Q: What does DFT-r2SCAN give for Hf2N5V3 (30-1) (C2/m)?
A: The surface energy γ is 1.60 J/m².

Task: estimate the DFT-PBEsol result for tantalum hemicarbide (10-12) (P63mc).
Answer: surface energy γ 3.35 J/m²

Task: estimate the r2SCAN+rVV10 result for Ba2Sb (001) (I4/mmm).
Answer: surface energy γ 0.45 J/m²

Task: estimate the DFT-r2SCAN result for NiPt7 (111) (Fm-3m).
Answer: surface energy γ 1.69 J/m²

Q: What does DFT-r2SCAN give for AcAs2Ni2 (20-1) (P21/m) (non-spin-polarized)?
A: The surface energy γ is 1.00 J/m².

Q: What does DFT-r2SCAN give for CdGa2P4Si (001) (I-42m)?
A: The surface energy γ is 1.07 J/m².

Q: What does DFT-PBEsol give for InPbPdPt (151) (Cmcm)?
A: The surface energy γ is 0.85 J/m².

Q: What does DFT-r2SCAN give for LaNiZn (10-10) (P-62m) (non-spin-polarized)?
A: The surface energy γ is 1.05 J/m².

Q: What does DFT-r2SCAN give for the (201) surface of TaNbO5 (Pnma) (remark: may be polar)?
A: The surface energy γ is 1.33 J/m².

Q: What does DFT-r2SCAN give for rhodium phosphate (001) (C2/m) (remark: may be polar)?
A: The surface energy γ is 0.95 J/m².

Q: What does DFT-r2SCAN give for CoFe2Mn (110) (I4/mmm)?
A: The surface energy γ is 2.54 J/m².

Task: estimate the r2SCAN+rVV10 result for copper iodide (150) (Cmcm).
Answer: surface energy γ 0.14 J/m²

Task: estimate the DFT-PBEsol result for N4ScZr3 (100) (Pm-3m).
Answer: surface energy γ 1.56 J/m²

Task: estimate the r2SCAN+rVV10 result for the (21-30) surface of Zn3BeTe4 (P63mc).
Answer: surface energy γ 0.42 J/m²

Q: What does r2SCAN+rVV10 give for the (100) surface of La3IrC4 (C2/m)?
A: The surface energy γ is 1.32 J/m².

Q: What does DFT-r2SCAN give for NNi2Ta3W (111) (P4mm) (non-spin-polarized)?
A: The surface energy γ is 2.68 J/m².

Q: What does DFT-r2SCAN give for Ga2Zr (21-30) (P63/mmc)?
A: The surface energy γ is 1.44 J/m².

Q: What does DFT-r2SCAN give for Cl2La2N2OSi (112) (I-4)?
A: The surface energy γ is 0.79 J/m².

Q: What does DFT-r2SCAN give for Ba16O40OsTiW6 (010) (Cm)?
A: The surface energy γ is 1.08 J/m².

Task: estimate the DFT-r2SCAN result for BaCuNaSe2 (013) (Fddd).
Answer: surface energy γ 0.26 J/m²

Task: estimate the DFT-r2SCAN result for B2Be3N2O3 (11-20) (R3m).
Answer: surface energy γ 1.83 J/m²

Q: What does DFT-r2SCAN give for Cu2La3Sb4 (312) (I-42d)?
A: The surface energy γ is 0.90 J/m².

Q: What does DFT-r2SCAN give for CuNb3 (104) (P4/nmm)?
A: The surface energy γ is 2.22 J/m².

Task: estimate the DFT-r2SCAN result for Al5Ni29P5 (001) (P4mm).
Answer: surface energy γ 1.59 J/m²

Q: What does DFT-r2SCAN give for ordered OsGa0.5Al1.5 (010) (Amm2)?
A: The surface energy γ is 2.03 J/m².

Q: What does DFT-r2SCAN give for Au5Bi3ReSb9 (10-11) (P-3)?
A: The surface energy γ is 0.50 J/m².

Q: What does DFT-PBEsol give for the (310) surface of ZrTi4N5 (I4/m)?
A: The surface energy γ is 1.50 J/m².

Q: What does DFT-r2SCAN give for the (012) surface of MnAg5Sb2 (Pmm2)?
A: The surface energy γ is 0.53 J/m².

Q: What does r2SCAN+rVV10 give for As2Ca15Mg6S12Sb4 (102) (C2/m)?
A: The surface energy γ is 0.67 J/m².

Q: What does r2SCAN+rVV10 give for Ba2P (0001) (P63/mmc)?
A: The surface energy γ is 0.31 J/m².

Q: What does DFT-r2SCAN give for the (11-20) surface of Cu5O3 (P-3m1)?
A: The surface energy γ is 0.45 J/m².

Task: estimate the r2SCAN+rVV10 result for Ac2HfMgSe6 (11-2) (P21/c).
Answer: surface energy γ 0.72 J/m²